Computed values

| crystal | space group | theory | result |
|---|---|---|---|
| BaLaSe2 | R-3m | r2SCAN+rVV10 | number of electrons in occupied 5p states per Ba atom 6.0; occupied Ba 5p band center relative to the Fermi level -14.36 eV; number of electrons in occupied 5d states per La atom 2.1; number of electrons in occupied 4f states per La atom 0.2; occupied La 4f band center relative to the Fermi level -2.81 eV; number of electrons in occupied 4p states per Se atom 4.9 |
| BaCu5ZnP2 | P4/mmm | r²SCAN | number of electrons in occupied 5p states per Ba atom 6.0; occupied Ba 5p band center relative to the Fermi level -13.88 eV; number of electrons in occupied 3d states per Cu atom 9.8; occupied Cu 3d band center relative to the Fermi level -3.40 eV; number of electrons in occupied 3d states per Zn atom 10; occupied Zn 3d band center relative to the Fermi level -7.68 eV |
| Ru2Ir3 | C2/c | r²SCAN | number of electrons in occupied 4d states per Ru atom 7.2; occupied Ru 4d band center relative to the Fermi level -3.54 eV; number of electrons in occupied 5d states per Ir atom 7.8; occupied Ir 5d band center relative to the Fermi level -4.17 eV |
| V6Sn2C | P-62m | r²SCAN | number of electrons in occupied 2p states per C atom 3.4; occupied C 2p band center relative to the Fermi level -4.73 eV |
| SrNiF6 | R-3 | r2SCAN+U | number of electrons in occupied 3d states per Ni atom 7.7; Ni 3d-band center vs. VBM (occupied states) -3.41 eV; number of electrons in occupied 2p states per F atom 5.6; F 2p-band center vs. VBM (occupied states) -1.53 eV |
| Cs3La2NpTe6 | C2/m | r2SCAN+rVV10 | number of electrons in occupied 5f states per Np atom 4.2; Np 5f-band center vs. VBM (occupied states) -0.45 eV; number of electrons in occupied 5s states per Te atom 1.7; Te 5s-band center vs. VBM (occupied states) -10.36 eV; number of electrons in occupied 5p states per Te atom 4.8; Te 5p-band center vs. VBM (occupied states) -1.83 eV |
| Sr2Ni3IrGe4 | P-4m2 | r²SCAN | number of electrons in occupied 4p states per Ge atom 3.1; occupied Ge 4p band center relative to the Fermi level -3.29 eV |
| PaU4O10 | I4/m | r2SCAN+U | number of electrons in occupied 6d states per Pa atom 1.5; occupied Pa 6d band center relative to the Fermi level -6.65 eV; number of electrons in occupied 5f states per Pa atom 1.5; occupied Pa 5f band center relative to the Fermi level -4.73 eV; number of electrons in occupied 6d states per U atom 1.3; occupied U 6d band center relative to the Fermi level -6.31 eV |
| TlBaTaSe4 | P21/m | r2SCAN+rVV10 | number of electrons in occupied 6s states per Tl atom 2.0; Tl 6s-band center vs. VBM (occupied states) -3.99 eV; number of electrons in occupied 6p states per Tl atom 0.9; number of electrons in occupied 5p states per Ba atom 6.0; Ba 5p-band center vs. VBM (occupied states) -12.34 eV; number of electrons in occupied 5d states per Ta atom 3.7 |
| YCr6Ge6 | Amm2 | r²SCAN | number of electrons in occupied 4p states per Ge atom 2.9; occupied Ge 4p band center relative to the Fermi level -3.50 eV |
| Y2C3 | I-43d | r²SCAN | number of electrons in occupied 4d states per Y atom 2.0; occupied Y 4d band center relative to the Fermi level -3.35 eV; number of electrons in occupied 2p states per C atom 3.1; occupied C 2p band center relative to the Fermi level -4.90 eV |
| La3Rh7Ge2 | R-3m | r²SCAN | number of electrons in occupied 5d states per La atom 2.1; occupied La 5d band center relative to the Fermi level -2.54 eV; number of electrons in occupied 4f states per La atom 0.2; occupied La 4f band center relative to the Fermi level -1.84 eV; number of electrons in occupied 4d states per Rh atom 8.3; occupied Rh 4d band center relative to the Fermi level -2.47 eV |